Computed values

Task: estimate the HSE06 result for As_F in SrZnAsF [P4/nmm].
Answer: transition level above valence band (+2/+1) 0.55 eV, transition level below conduction band (+2/+1) 0.95 eV, transition level above valence band (+1/0) 0.59 eV, transition level below conduction band (+1/0) 0.91 eV, transition level above valence band (0/-1) 1.47 eV and transition level below conduction band (0/-1) 0.03 eV

Task: estimate the DD-RSH-CAM result for H_i in tetragonal yttrium oxide fluoride.
Answer: transition level above valence band (+1/-1) 4.88 eV and transition level below conduction band (+1/-1) 3.52 eV

Task: estimate the HSE06 result for O_i in Ba7Zr(BO3)6 [R-3].
Answer: transition level above valence band (+1/0) 0.44 eV, transition level below conduction band (+1/0) 5.30 eV, transition level above valence band (0/-2) 2.81 eV and transition level below conduction band (0/-2) 2.93 eV

Task: estimate the HSE06 result for interstitial H in NaYRuH6 [F-43m].
Answer: transition level above valence band (+1/-1) 3.31 eV and transition level below conduction band (+1/-1) 0.63 eV

Task: estimate the PBE0 result for the Y_Zr–Ti_Zr complex in monoclinic zirconium oxide [P2_1/c].
Answer: transition level above valence band (0/-1) 1.09 eV and transition level above valence band (-1/-2) 4.39 eV

Q: What does r2SCAN with HSE06 band edges give for Mg_La in orthorhombic perovskite lanthanum scandium oxide?
A: The transition level above valence band (0/-1) is 0.75 eV and the transition level below conduction band (0/-1) is 5.10 eV.

Q: What does DD-RSH-CAM give for interstitial H in Lu2Ge2O7 [P-1]?
A: The transition level above valence band (+1/-1) is 5.10 eV and the transition level below conduction band (+1/-1) is 1.81 eV.

Q: What does DD-RSH-CAM give for La_Ge in ordered GeSe0.75S0.25 [P-1] (atomic position 2i: 0.24, 0.87, 0.38) (remark: further charges may be stable)?
A: The transition level above valence band (+1/0) is 1.44 eV and the transition level below conduction band (+1/0) is 0.01 eV.

Task: estimate the HSE06 result for Sn_Bi in BiInTe2 [R3m] (remark: The perfect crystal gains by a distortion that a defect or a carrier set off in another calculation, so it is probably unstable at 0 K, and these numbers are for the undistorted form).
Answer: transition level above valence band (0/-1) 0.00 eV and transition level below conduction band (0/-1) 0.15 eV

Task: estimate the HSE06 result for V on Cu's site in SrCuSbOSe2 [P21/m] (remark: further charges may be stable).
Answer: transition level above valence band (+2/+1) 0.94 eV, transition level below conduction band (+2/+1) 0.93 eV, transition level above valence band (+1/-1) 1.35 eV, transition level below conduction band (+1/-1) 0.51 eV, transition level above valence band (-1/-2) 1.65 eV and transition level below conduction band (-1/-2) 0.21 eV

Q: What does r2SCAN with HSE06 band edges give for H_i in γ-germanium(IV) nitride [Fd-3m]?
A: The transition level above valence band (+1/-1) is 2.71 eV and the transition level below conduction band (+1/-1) is 0.73 eV.

Task: estimate the HSE06 result for Na on Ca's site in cubic perovskite CsCaF3 [Pm-3m] (remark: further charges may be stable).
Answer: transition level above valence band (0/-1) 1.20 eV and transition level below conduction band (0/-1) 8.04 eV

Q: What does HSE06 give for interstitial La in H-type La2Si2O7 [P-1]?
A: The transition level above valence band (+3/+1) is 4.69 eV and the transition level below conduction band (+3/+1) is 2.19 eV.

Task: estimate the r2SCAN+rVV10 with HSE06 band edges result for Sn_Bi in ordered Bi2Se1.5S1.5 [Pmc2_1] (on the 2a site, fractional coordinates 0, 0.09, 0) (remark: further charges may be stable).
Answer: transition level above valence band (+1/-1) 0.68 eV and transition level below conduction band (+1/-1) 1.00 eV

Task: estimate the HSE06 result for V_Mg in Ca4MgSi2N6 [Fddd] (remark: further charges may be stable).
Answer: transition level above valence band (+2/+1) 0.19 eV, transition level below conduction band (+2/+1) 3.46 eV, transition level above valence band (+1/-1) 0.49 eV, transition level below conduction band (+1/-1) 3.16 eV, transition level above valence band (-1/-2) 0.79 eV and transition level below conduction band (-1/-2) 2.86 eV

Q: What does HSE06 give for V_P in BeCdGe2P4 [I-4]?
A: The transition level above valence band (+1/0) is 0.30 eV, the transition level below conduction band (+1/0) is 1.41 eV, the transition level above valence band (0/-1) is 0.72 eV and the transition level below conduction band (0/-1) is 1.00 eV.